Simulation summary

crystal	space group	theory	ω_max [cm⁻¹]	mean vibrational frequency [cm⁻¹]	Debye temperature θD from the average phonon frequency [K]	maximum phonon gap [cm⁻¹]	E_ZPE [meV per atom]	constant-volume specific heat capacity at 298 K [J g⁻¹ K⁻¹]
Co₃V	Pm-3m, no. 221	r2SCAN	282	205	393	0	38.1	0.403